HSE06 predicts that Cs2KCd2Br7 (I4/mmm) has a theoretical band gap of 2.70 eV. HSE06 gives FrLiF₂ (C2/c) a theoretical band gap of 7.63 eV. r2SCAN gives ScNb₅C₆ (C2/m) a unscreened plasma energy of free electrons of 5.25 eV, a least unscreened plasma energy over polarisations of 4.85 eV, a lowest plasmon of 18.09 eV, a sunlight absorbed by an opaque piece of 45 %, a daylight through a 10 nm film of 46 % and a width of hyperbolic range of 0.00 eV. r2SCAN gives Y2TaIr4Ge3 (P-4m2) a states at Fermi level with spin-orbit coupling of 0.54 per eV per atom. r²SCAN+rVV10 shifted to the HSE06 gap gives Th(NO₃)₂(OH)₂·2H₂O (C2/c) a refractive index at long wavelengths of 1.70, an electronic permittivity of 2.89, a refractive index at 589 nm of 1.72, a birefringence at long wavelengths of 0.186, a birefringence at 589 nm of 0.197 and a Abbe number of 46. r2SCAN predicts that YPtSn (Pnma) has a colour CIELAB (L*) of 71, a colour CIELAB (a*) of 2, a colour CIELAB (b*) of 3 and a colour CIELAB (C*) of 3. r2SCAN predicts that MgGeWO₆ (P-31c) has a mean Bader basin volume (Mg) of 5.1 Å³, a mean Bader basin volume (Ge) of 5.9 Å³, a mean Bader basin volume (W) of 8.5 Å³ and a mean Bader basin volume (O) of 12.9 Å³. r2SCAN gives Na₂LiP₃O₉·4H₂O (P-1) an elastic constant (C24) of -2.1 GPa, an elastic constant (C25) of 2.9 GPa, an elastic constant (C26) of 3.9 GPa, an elastic constant (C34) of -3.6 GPa, an elastic constant (C35) of -1.3 GPa and an elastic constant (C36) of 2.8 GPa. r2SCAN gives MnGa2Se2S2 (P1) a net magnetic moment of 0.00 μB per atom. r²SCAN + SOC gives lead(II) hexanoate (P-1) a valence spin splitting of 0.00 meV, a valence spin splitting coefficient α of 0.00 eV Å, a conduction spin splitting of 0.00 meV and a conduction spin splitting coefficient α of 0.00 eV Å. r2SCAN gives thallium triborate (C2/c) a shear modulus of 45.0 GPa, a Young's modulus of 111 GPa, a Poisson ratio of 0.23, a density of 5.37 g/cm³, a hydrostatic bulk modulus of 51.7 GPa and a universal anisotropy index of 5.6. r²SCAN+rVV10 predicts that CeTe3 (Cmcm) has a band centre from the Fermi level (filled shells, Te 5p) of -2.77 eV. r2SCAN gives Ti2IrPd (P4/mmm) a mean Bader charge (Ti) of 1.41 e, a mean Bader charge (Ir) of -1.68 e and a mean Bader charge (Pd) of -1.15 e. r2SCAN gives MnP₃ (Pnma) an elastic constant (C44) of 129 GPa, an elastic constant (C55) of 133 GPa and an elastic constant (C66) of 76.4 GPa. r2SCAN predicts that Ti₂VGe (P4/mmm) has a net magnetic moment of 0.00 μB per atom. r2SCAN predicts that Sr₃In₂Ga₂ (C2/m) has a formation energy of -0.56 eV per atom. r²SCAN+U gives Cu₂InF₆ (Pnnm) a nearest neighbours (Cu–F) of 1.99 Å and a nearest neighbours (In–F) of 2.08 Å. r2SCAN predicts that Y₄AuZn₂Al (R-3m) has an electrons per atom (filled shells, Y 4d) of 2.3, a band centre from the Fermi level (filled shells, Y 4d) of -2.06 eV, an electrons per atom (filled shells, Au 5d) of 9.5, a band centre from the Fermi level (filled shells, Au 5d) of -5.12 eV, an electrons per atom (filled shells, Zn 3d) of 9.9 and a band centre from the Fermi level (filled shells, Zn 3d) of -7.34 eV. r2SCAN gives CaNi₃As₂ (C2/m) a mean Bader basin volume (Ca) of 12.4 Å³, a mean Bader basin volume (Ni) of 12.9 Å³ and a mean Bader basin volume (As) of 19.0 Å³. r2SCAN gives Sr₆CaSn₃N₂ (Cmmm) a nearest neighbours (Sr–N) of 2.44 Å, a nearest neighbours (Ca–N) of 2.50 Å, a nearest neighbours (Sn–Sn) of 3.25 Å and a nearest neighbours (Sr–Sn) of 3.49 Å. r2SCAN gives ScNiPtZn (F-43m) a states at Fermi level with spin-orbit coupling of 0.57 per eV per atom and a cohesive energy with spin-orbit coupling of 4.50 eV/atom. r2SCAN predicts that MgAgZn (P-6m2) has a width of hyperbolic range of 0.00 eV and a mean interband ε2 from 800 to 2500 nm of 43. r²SCAN+U predicts that NaTlNiF6 (P-31c) has a formation energy of -2.33 eV per atom. r2SCAN predicts that Y₂CoNi₃ (R-3m) has a states at the Fermi level of 0.53 per eV per atom.